Calculated properties

crystal  system  functional  remark  quadrupole coupling constant C_Q of ¹¹⁵In [MHz]  η_Q
amorphous InGaZnO4 (cooled at 3 K/ps)  In atom (bonded to 6 O at 2.07 to 2.42 Å), defect-free, quenched sample 4  r2SCAN  such values missed their lab check, which had only other elements; a learned potential made the glass  -252  0.36